Calculated properties

monoclinic KEuSiS4 (space group No. 4) by r²SCAN+D4 -> magnetic moment per atom 0.9 μB/atom
hcp zinc by r²SCAN+D3 (remark: without LO-TO splitting) -> highest-frequency Γ mode without LO–TO splitting 169 cm^-1 [measured: highest zone-centre phonon 4.57 THz (hcp, 80 K, Γ3+ mode)]
orthorhombic lithium perchlorate (LiClO4) (space group No. 62) by PBE -> formation enthalpy -0.6 eV/atom [measured: formation enthalpy -380.7 kJ/mol (298 K)]
hexagonal gallium(III) nitride by LAK -> lattice parameter a 3.220 angstrom, lattice parameter c 5.238 angstrom [measured: a = 3.19, c = 5.18 Å (hexagonal)]